1. Al(N(CH3)2)2(Me-amd) adsorbed on Al-terminated NiAl(100), Me-amd: N,N'-dimethylacetamidinate: rev-vdW-DF2 shortest adsorbate-surface Al-Al bond length 2.57 Å, closest N(ads)–Al(surf) contact 2.00 Å, closest C(ads)–Al(surf) contact 2.14 Å, longest intra-adsorbate Al-N bond length 2.05 Å, longest intra-adsorbate C-N bond length 1.54 Å, intra-adsorbate C–C bond length 1.52 Å
2. Al(C2H5)2Br adsorbed on Al-terminated D023-ZrAl3(110): rev-vdW-DF2 (remark: some starts fell apart, so it may be short-lived) shortest adsorbate-surface Al-Al bond length 2.75 Å, closest Al(ads)–Zr(surf) contact 2.85 Å, closest Br(ads)–Al(surf) contact 2.52 Å, closest C(ads)–Al(surf) contact 2.11 Å, d_Al–Br of the adsorbed species 2.65 Å, longest intra-adsorbate Al-C bond length 2.48 Å
3. AlF3 surface species on a Ni2Al3(10-11) slab with aluminum termination: rev-vdW-DF2 shortest adsorbate-surface Al-Al bond length 2.52 Å, closest F(ads)–Al(surf) contact 1.88 Å, longest intra-adsorbate Al-F bond length 1.86 Å